compound  symmetry  case  functional  remark  result
α-As2Te3  C2/m  Nb on As's site, on the 4i site with 6 Te neighbours at a mean 2.87 Å  DD-RSH-CAM  a charge may not be stable; this method missed its lab check on levels  zero phonon line (electron capture at charge +2) 0.41 eV; relaxation energy (electron capture at charge +2) 0.20 eV; classical barrier to nonradiative capture (electron capture at charge +2) 0.05 eV
orthorhombic tritantalum pentanitride  -  point defect Pdᵢ  r2SCAN with HSE06 band edges  a lower state may be missing  zero phonon line (hole capture at charge 0) 1.32 eV; relaxation energy (hole capture at charge 0) 0.52 eV; mean phonon energy (hole capture at charge 0) 52 meV; lower bound on the Huang Rhys factor (hole capture at charge 0) 10.0; classical barrier to nonradiative capture (hole capture at charge 0) 0.31 eV; emission width at 300 K (hole capture at charge 0) 0.44 eV